DFT results

We ran PBEsol on tetragonal HfTe (I4₁md) (+4.5% [110]/[001] shear strain) and found that its lowest Γ-point phonon frequency excluding acoustic modes (imaginary reported as negative) is 95.62 cm-1.

When cubic CuRh₂Al (Fm3̄m) is calculated with HSE06, the N(E) within ~0.2 eV of EF is 0.477 states/eV per atom and the mean Fermi velocity ⟨vF⟩ is 7.076 10⁵ m/s.

We ran PBEsol on rhombohedral Zn₂Mg₂SeTe₃ (R3m) ([112̄0] axis strained by +2%, remaining dimensions unchanged) and found that its lowest Γ-point phonon frequency excluding acoustic modes (imaginary reported as negative) is 29.62 cm-1.

We ran PET-OMat-S (machine-learned potential) on Ti2Si (P-62m) and found that its V/N is 15.8 A^3/atom.

We ran r2SCAN on tetragonal Nb₂SiSb₃ (P4̄m2) and found that its theoretical band gap is 0.00 eV.

We ran PBEsol on V5Ge (Cmmm) (on the lattice of Nb5Ge) and found that its N(E) within ~0.2 eV of EF is 1.249 states/eV per atom, its orientationally averaged unscreened plasma frequency is 2.438 eV and its direction-averaged ρλ is 17.73 10⁻¹⁶ Ω m².

When monoclinic Ba₄SrAu₂S₇O (Cm) (+3% biaxial strain in (100), no Poisson relaxation) is calculated with PBEsol (remark: without LO-TO splitting), the top zone-centre optical mode is 482 cm-1.

When CuMnAs (P4/nmm) (-3% biaxial strain in the (001) plane) is calculated with CHGNet 0.3.0 (machine-learned potential) (remark: not the ground state; without LO-TO splitting), the top zone-centre optical mode is 197 cm-1.

When tetragonal Ta₅Rh₂ (I4/mmm) is calculated with r2SCAN, the N(E) within ~0.2 eV of EF is 0.910 states/eV per atom.

When rhombohedral NiSnF₆ (R3̄) (uniaxial strain ∥ [0001]: -1%) is calculated with MACE-MPA-0 (machine-learned potential) (remark: without LO-TO splitting), the top zone-centre optical mode is 597 cm-1.

When tetragonal AlB₂P₂As (I4̄m2) ((001) biaxial strain, ε = +2%) is calculated with AM05, the V/N is 15.4 A^3/atom.

When tetragonal PdPtAl₄ (P4/mmm) is calculated with LDA (remark: doubtful), the N(E) within ~0.4 eV of EF is 0.333 states/eV per atom.

We ran PBEsol on rhombohedral Li₂MgZnN₂ (R3m) (+1.5% [112̄0]/[11̄00] shear strain) and found that its low-frequency dielectric constant is 13.0.

When tetragonal TiTaWAg (P4mm) is calculated with PBEsol, the direction-averaged ρλ is 9.197 10⁻¹⁶ Ω m², the basal-plane ρλ is 9.807 10⁻¹⁶ Ω m², the ρλ figure of merit for c-axis transport is 8.180 10⁻¹⁶ Ω m², the Poisson's ratio from the Hill-averaged bulk and shear moduli is 0.368, the polycrystalline longitudinal elastic wave velocity vl is 4.342 km s⁻¹ and the shear sound speed (polycrystalline) is 1.984 km s⁻¹.

When rhombohedral AlSiS (R3̄m) is calculated with HSEsol, the theoretical band gap is 1.47 eV.

When trigonal HfSSe (P3m1) ((0001) biaxial strain, ε = -2.4%) is calculated with r²SCAN+D3(BJ), the theoretical band gap is 0.24 eV.

We ran GFN1-xTB (tight binding) on tetragonal ScAl₄As₅ (I4̄) and found that its lowest Γ-point phonon frequency excluding acoustic modes (imaginary reported as negative) is 39.18 cm-1.

We ran OFR2 on tetragonal IrCuAl₆ (P4/mmm) and found that its N(E) within ~0.2 eV of EF is 0.364 states/eV per atom.

We ran MACE-MPA-0 (machine-learned potential) on K2NiF4-type Rb₂MgF₄ ([100] axis strained by +3%, remaining dimensions unchanged) and found that its E_strain is 3.014 meV atom⁻¹ and its uniaxial stress σ (positive in tension) is 1.794 GPa.

When cubic HfRu₄Pt (F4̄3m) (with the lattice vectors of HfCo₄Pt) is calculated with HSE06, the theoretical band gap is 0.00 eV.

When ScZrN (P-6m2) is calculated with PET-OMat-S (machine-learned potential), the V/N is 16.0 A^3/atom.

When Ca4GaSn (P4/mmm) is calculated with PBEsol, the N(E) within ~0.2 eV of EF is 1.028 states/eV per atom, the Hill shear modulus is 13.23 GPa, the Hill Young's modulus EH is 34.60 GPa, the c11 is 44.46 GPa, the c12 is 27.86 GPa and the c13 is 17.56 GPa.

When rhombohedral V₄Cr (R3̄m) is calculated with MACE-MPA-0 (machine-learned potential), the c44 is 79.59 GPa, the Poisson's ratio from the Hill-averaged bulk and shear moduli is 0.389, the polycrystalline longitudinal elastic wave velocity vl is 6.622 km s⁻¹, the shear sound speed (polycrystalline) is 2.819 km s⁻¹ and the elastic Debye temperature θD is 404.6 K.

We ran r2SCAN on rhombohedral SrZnO₂ (R3̄m) (under an applied pressure of 12 GPa) and found that its lowest Γ-point phonon frequency excluding acoustic modes (imaginary reported as negative) is 107.9 cm-1.